Calculated properties

HISS run on monoclinic HfO2 (P21/c), Ir on Hf's site, net spin 1 μB at charge -4 and 0 μB at charge -5, in a metastable form at charge -4 (remark: it has rearranged away from the named sites; one charge is never the lowest (negative U); an unsure charge correction; the host also self-traps holes; such values missed their lab check) finished: vertical luminescence energy for valence-band hole capture, initial defect charge -5 = 4.11 eV, vertical valence-band-to-defect transition energy, initial charge -4 = 6.41 eV